First-principles data

We ran PBE0-D3(BJ)//ωB97X-D3(BJ) on the gas-phase dissociative electron attachment e⁻ + Co(NH2)(cod) → Co(cod)⁻ + NH2 (cod: 1,5-cyclooctadiene) (remark: not checked against measurements; a ground state's spin is unsure) and found that its thermodynamic threshold energy at 0 K is 3.06 eV.

We ran ωB97M-V//ωB97X-D3(BJ) on the gas-phase dissociative ionization e⁻ + CrO2(NMe2)2 → CrO(NMe2)2⁺ + O + 2 e⁻ (remark: not checked against measurements; the double hybrid and the other functionals disagree; spin-contaminated) and found that its thermodynamic threshold energy at 0 K is 11.63 eV.

We ran r²SCAN-D4//ωB97X-D3(BJ) on the gas-phase ion-pair formation e⁻ + P(NH2)(NHtBu)2 → P(NHtBu)2⁺ + NH2⁻ + e⁻ (remark: not checked against measurements) and found that its thermodynamic threshold energy at 0 K is 7.84 eV.

We ran r²SCAN-D4//ωB97X-D3(BJ) on the gas-phase dissociative ionization e⁻ + NiMe2(tmeda) → NiMe2 + tmeda⁺ + 2 e⁻ (tmeda: tetramethylethylenediamine) (remark: not checked against measurements; a ground state's spin is unsure) and found that its thermodynamic threshold energy at 0 K is 8.63 eV.

When the gas-phase dissociative electron attachment e⁻ + CrCp(NH2) → Cr(NH2) + Cp⁻ is calculated with r²SCAN-D4//ωB97X-D3(BJ) (remark: not checked against measurements), the thermodynamic threshold energy at 0 K is 1.68 eV.

When the gas-phase dissociative electron attachment e⁻ + GaCl2(iPr-amd) → GaCl(iPr-amd) + Cl⁻ (iPr-amd: N,N'-diisopropylacetamidinato) is calculated with PBE0-D3(BJ)//ωB97X-D3(BJ) (remark: not checked against measurements), the thermodynamic threshold energy at 0 K is 0.99 eV.

We ran B2GP-PLYP-D3(BJ)//ωB97X-D3(BJ) on the gas-phase dissociative ionization e⁻ + Co(MeCp)(C4H6) → Co(MeCp) + 1,3-C4H6⁺ + 2 e⁻ (ligand: butadiene) (remark: not checked against measurements) and found that its thermodynamic threshold energy at 0 K is 12.30 eV.

We ran ωB97M-V//ωB97X-D3(BJ) on the gas-phase dissociative electron attachment e⁻ + ZrCl3(NiPr2) → ZrCl2(NiPr2)⁻ + Cl (remark: not checked against measurements) and found that its thermodynamic threshold energy at 0 K is 4.28 eV.

When the gas-phase dissociative electron attachment e⁻ + Si(OMe)2(OiPr) → Si(OMe)(OiPr)⁻ + OCH3 is calculated with CCSD(T)//ωB97X-D3(BJ) (remark: not checked against measurements), the thermodynamic threshold energy at 0 K is 3.06 eV.

We ran PBE0-D3(BJ)//ωB97X-D3(BJ) on the gas-phase dissociative ionization e⁻ + SbCl2(OiPr) → SbCl(OiPr)⁺ + Cl + 2 e⁻ (remark: not checked against measurements) and found that its thermodynamic threshold energy at 0 K is 10.99 eV.

We ran PBE0-D3(BJ)//ωB97X-D3(BJ) on the gas-phase dissociative ionization e⁻ + Ti(SiH3)(NMe2)3 → Ti(SiH3)(NMe2)2 + NMe2⁺ (rearranged) + 2 e⁻ (remark: not checked against measurements) and found that its thermodynamic threshold energy at 0 K is 9.34 eV.

When the gas-phase dissociative ionization e⁻ + Co(CO)2(NO)(PH3) → Co(CO)2(PH3)⁺ + NO + 2 e⁻ is calculated with CCSD(T)//ωB97X-D3(BJ) (remark: not checked against measurements; a large triples correction), the thermodynamic threshold energy at 0 K is 8.94 eV.

When the gas-phase dissociative electron attachment e⁻ + Mn(OH)(Me-amd) → Mn(OH) + Me-amd⁻ (Me-amd: N,N'-dimethylacetamidinato) is calculated with r²SCAN-D4//ωB97X-D3(BJ) (remark: not checked against measurements), the thermodynamic threshold energy at 0 K is 2.02 eV.

We ran r²SCAN-D4//ωB97X-D3(BJ) on the gas-phase ion-pair formation e⁻ + Pd(NH2)(acac) → Pd(acac)⁺ + NH2⁻ + e⁻ (acac: acetylacetonato) (remark: not checked against measurements) and found that its thermodynamic threshold energy at 0 K is 9.05 eV.

We ran r²SCAN-D4//ωB97X-D3(BJ) on the gas-phase dissociative electron attachment e⁻ + CoCp(CO)(OH2) → CoCp(OH2)⁻ (rearranged) + CO (remark: not checked against measurements; a ground state's spin is unsure) and found that its thermodynamic threshold energy at 0 K is 0.21 eV.

When the gas-phase ion-pair formation e⁻ + Ru(NMe2)2 → Ru(NMe2)⁻ + NMe2⁺ (rearranged) + e⁻ is calculated with PBE0-D3(BJ)//ωB97X-D3(BJ) (remark: not checked against measurements), the thermodynamic threshold energy at 0 K is 8.08 eV.